m-hafnium(IV) oxide, F_O-Y_Hf complex, charge -1, spin 1/2, on the O site with 3 Hf at a mean 2.08 Å, about C1 symmetry, nucleus: Hf with 7 O at 2.04 to 2.24 Å, 3.53 Å from the atom with the most spin by DD-PBE0 on HSE06 geometries (remark: hardly checked against measurements for such a metal; the orbital term is left out, and may be large; the isotropic part lacks core polarization) => ¹⁷⁷Hf Fermi contact hyperfine interaction 12.4 MHz, ¹⁷⁷Hf anisotropic hyperfine parameter b (A∥ = a + 2b) -0.35 MHz